Calculated properties

optPBE-vdW gives AlFe₃Si₂ [P6/mmm] a density of states within about 0.4 eV of the Fermi energy of 0.654 states/eV per atom, a spin polarisation near the Fermi level of -54.51 % and a maximum spin magnetic moment on a single atom of 1.379 Bohr magnetons. HSE gives a TaW(110) slab [Fd3̄m] (9.1 Å film) an E_vac − E_F of 4.90 eV. r²SCAN gives a neutral Na vacancy in NaAcFeH6 [P3m1] (54-atom cell) (remark: doubtful) a cell spin magnetic moment of 1 Bohr magnetons and a maximum spin magnetic moment on a single atom of 0.215 Bohr magnetons. HSE predicts that an Al_{Y}⁰ center in AlInN₃Y [P2₁] (36-atom cell, from the pure elements) has a formation enthalpy of 1.37 eV. r²SCAN gives an AuNaSe₂(100) slab [P2₁/c] (13.6 Å film) a mean nearest-neighbour distance of 2.599 angstrom, a slab thickness between the outermost nuclei of 12.47 angstrom and a min. internuclear distance of 2.487 angstrom. rev-vdW-DF2 predicts that an O₃SrTi(112̄0) slab [R3̄] (10.7 Å film) has a calculated E_gap of 3.52 eV. Measurements on bulk O3SrTi (cubic perovskite) find a band gap of 3.3 eV (stated as direct at zone centre). r2SCAN+SOC predicts that a Ga₂LaSc(110) slab [Fm3̄m] (12.5 Å film) has a density of states within about 0.2 eV of the Fermi energy of 0.662 states/eV per atom. r²SCAN predicts that a Ca₂CuNiSn₄(010) slab [Amm2] (10.9 Å film) has a mean nearest-neighbour distance of 2.697 angstrom, a slab thickness between the outermost nuclei of 9.410 angstrom and a min. internuclear distance of 2.451 angstrom. PBEsol+DMFT gives C₂Cr₃N₂Ti [C2/m] a maximum long-time d-shell magnetic moment in the paramagnetic phase of 0.314 Bohr magnetons, a maximum equal-time d-shell moment of 1.920 Bohr magnetons and a quasiparticle mass renormalisation of 1.397. GGA-PBEsol gives the (010) surface of GaAlS2Se [Cm] (5.6 Å film) (remark: doubtful: the cells may differ in a second way, such as a distortion that only some of them made, so their differences needn't come from the stated change) an ionization energy of 6.21 eV. WC gives galena (PbS) [Fm3̄m] a calculated energy gap between occupied and unoccupied states of 0.181 eV. HSEsol gives an Ag₃CuIn₃(101̄0) slab [P6₃/mmc] (14.4 Å film) a calculated E_gap of 0.00 eV.